First-principles data

compound	symmetry	system	functional	remark	aluminum-27 A-tensor principal value closest to zero [MHz]	intermediate-magnitude principal component of A(²⁷Al) [MHz]	largest-magnitude principal value of the ²⁷Al hyperfine tensor [MHz]
wurtzite AlN	-	Zn_Al–Hf_Al, charge +1, spin 1/2, about Cs symmetry, nucleus: Al with 4 N at 1.87 to 1.90 Å, 1.9 Å from the atom with the most spin	HSE06	the isotropic part lacks core polarization	-22.5	-25.4	-26.1
α-Al2O3	R-3c	Zr_Al–C_O, charge 0, spin 1/2, about C1 symmetry, nucleus: Al with 5 O at 1.87 to 2.05 Å and 1 C at 1.92 Å, 1.92 Å from the atom with the most spin	HSE06	the isotropic part lacks core polarization	-34.2	-35.4	-36.3